DFT results

Crystal, Case, Functional, Remark, Ga 2p BE shift vs. mean Ga BE of the defect-free film [eV]
amorphous InGaZnO4 (a-InGaZnO4), "Ga atom (neighbours O at 1.81, 1.83, 1.89 and 1.89 Å; nearest metal In at 2.98 Å; 2.45 Å from the defect) at an O vacancy (charge +2; the missing O was bonded to 2 In and 1 Zn; nearest metals In at 2.2 Å, Ga at 2.4 Å, Zn at 2.7 Å, Ga at 3.0 Å and In at 3.0 Å)", LAK ΔSCF on r²SCAN geometries, "not checked against measurements; a learned potential made the glass; without the cell's charged background, about 0.2 eV higher per unit of positive charge", -0.06